Calculated properties

Q: What does rev-vdW-DF2//r2SCAN+rVV10 give for an inhibitor layer of butylphosphonic acid (bound by BuPO3H2 → PC4H10O3* + ½ H2) on clean Cu(111) (1.48 nm² periodic slab model) (remark: r2SCAN+rVV10 missed its lab check on layers' densities and losses)?
A: The reaction energy per added molecule from 4 to 4.7 per nm² is -1.62 eV, the reaction energy per added molecule from 4.7 to 5.4 per nm² is -0.18 eV and the reaction energy per added molecule from 5.4 to 6.1 per nm² is 1.02 eV.

Q: What does rev-vdW-DF2 give for the reaction CH* → C* + H* on Al/Sc-terminated Al3Sc(111) (remark: not checked against measurements; an adsorbed atom has sunk below the surface)?
A: The reaction energy with each species adsorbed separately is -0.41 eV.

Q: What does rev-vdW-DF2 give for iodine transfer from adsorbed SiBrI3 to the Si-terminated TiSi(210) surface (b < c < a setting) to form adsorbed SiBrI2 (remark: it probably has a faster way to split; further bonds break past the saddle)?
A: The length of the breaking Si-I bond in the transition state is 3.63 Å, the absolute value of the transition-state imaginary frequency, frozen slab is 30 cm⁻¹, the transition-state net Bader charge of the adsorbate is -0.89 e and the ZPE correction to the forward barrier is 0.00 eV.

Q: What does HISS give for oxygen vacancy, low-density amorphous InGaZnO4, 4.75 g/cc (average of all samples) (remark: a learned potential made the glass; not checked against measurements)?
A: The depth of the thermodynamic transition level ε(+2/0) below the CBM, using the most stable site for each charge is 0.45 eV.